Formula	Symmetry	Theory	Result
Li2SrSnO4	I-42m	r²SCAN	mean Bader charge (Li) 0.89 e; mean Bader charge (Sr) 1.60 e; mean Bader charge (Sn) 2.33 e; mean Bader charge (O) -1.43 e
Rh2Ga5	C2/c	r²SCAN	mean Bader charge (Rh) -0.97 e; mean Bader charge (Ga) 0.39 e
Nb₈Ga	Fmmm, no. 69	r²SCAN	mean Bader charge (Nb) 0.09 e; mean Bader charge (Ga) -0.75 e
FeRhAu	Cmcm, no. 63	r²SCAN	mean Bader charge (Fe) 0.76 e; mean Bader charge (Rh) -0.29 e; mean Bader charge (Au) -0.47 e
ErScO₂Se	P2₁/m, no. 11	r²SCAN	mean Bader charge (Er) 2.10 e; mean Bader charge (Sc) 2.03 e; mean Bader charge (O) -1.38 e; mean Bader charge (Se) -1.38 e
Tl₂TiW₃O₁₂	C2, no. 5	r²SCAN	mean Bader charge (Tl) 0.87 e; mean Bader charge (Ti) 2.40 e; mean Bader charge (W) 3.13 e; mean Bader charge (O) -1.13 e
C₆H₅BrN₂O	P2₁/c, no. 14	r2SCAN+rVV10	mean Bader charge (C) 0.45 e; mean Bader charge (H) 0.26 e; mean Bader charge (O) -1.27 e; mean Bader charge (N) -1.32 e; mean Bader charge (Br) -0.10 e
anhydrous carnotite (KUVO₆)	-	r²SCAN	mean Bader charge (K) 0.91 e; mean Bader charge (U) 3.05 e; mean Bader charge (V) 2.28 e; mean Bader charge (O) -1.04 e
Ta2Mn3Si	P63/mmc	r²SCAN	mean Bader charge (Ta) 0.83 e; mean Bader charge (Mn) -0.27 e; mean Bader charge (Si) -0.84 e
CsBaScBr6	P-31c	r2SCAN+rVV10	mean Bader charge (Cs) 0.87 e; mean Bader charge (Ba) 1.58 e; mean Bader charge (Sc) 1.94 e; mean Bader charge (Br) -0.73 e
lithium ytterbium oxide (LiYbO₂)	I4₁/amd, no. 141	r²SCAN	mean Bader charge (Li) 0.91 e; mean Bader charge (Yb) 2.09 e; mean Bader charge (O) -1.50 e
LaAgIn	P-6m2, no. 187	r²SCAN	mean Bader charge (La) 1.42 e; mean Bader charge (Ag) -0.79 e; mean Bader charge (In) -0.63 e
NdCo₂As₂	I4/mmm, no. 139	r²SCAN	mean Bader charge (Nd) 1.56 e; mean Bader charge (Co) -0.03 e; mean Bader charge (As) -0.76 e
Mg₇Al₁₃	P-3m1, no. 164	r²SCAN	mean Bader charge (Mg) 1.51 e; mean Bader charge (Al) -0.81 e
Li₃Ba₂NbN₄	C2/c, no. 15	r²SCAN	mean Bader charge (Li) 0.87 e; mean Bader charge (Ba) 1.34 e; mean Bader charge (Nb) 2.16 e; mean Bader charge (N) -1.86 e
Mn₂Au₆Ga	P4₂/mnm, no. 136	r²SCAN	mean Bader charge (Mn) 1.05 e; mean Bader charge (Au) -0.47 e; mean Bader charge (Ga) 0.70 e
Ca2Rh4GeSb3	P-4m2	r²SCAN	mean Bader charge (Ca) 1.44 e; mean Bader charge (Rh) -0.80 e; mean Bader charge (Ge) 0.07 e; mean Bader charge (Sb) 0.08 e
Ba₃PbI₂	C2/c, no. 15	r2SCAN+rVV10	mean Bader charge (Ba) 1.28 e; mean Bader charge (Pb) -2.09 e; mean Bader charge (I) -0.88 e
Ba₂HfTe₂S₂	I4/mmm, no. 139	r2SCAN+rVV10	mean Bader charge (Ba) 1.46 e; mean Bader charge (Hf) 2.11 e; mean Bader charge (Te) -1.22 e; mean Bader charge (S) -1.30 e
KBaMnCl₅	C2/c, no. 15	r2SCAN+U+rVV10	mean Bader charge (K) 0.88 e; mean Bader charge (Ba) 1.62 e; mean Bader charge (Mn) 1.42 e; mean Bader charge (Cl) -0.78 e
Be₂(BO₃)F	R-3c, no. 167	r²SCAN	mean Bader charge (Be) 1.77 e; mean Bader charge (B) 2.43 e; mean Bader charge (O) -1.69 e; mean Bader charge (F) -0.91 e
K₄MgU₃N₈	R-3m, no. 166	r²SCAN	mean Bader charge (K) 0.78 e; mean Bader charge (Mg) 1.73 e; mean Bader charge (U) 2.48 e; mean Bader charge (N) -1.54 e
Ba₃Pd₄Al₄	Cmcm, no. 63	r²SCAN	mean Bader charge (Ba) 1.21 e; mean Bader charge (Pd) -2.20 e; mean Bader charge (Al) 1.29 e
MgPdPtGa	F-43m, no. 216	r²SCAN	mean Bader charge (Mg) 1.63 e; mean Bader charge (Pd) -0.74 e; mean Bader charge (Pt) -1.46 e; mean Bader charge (Ga) 0.58 e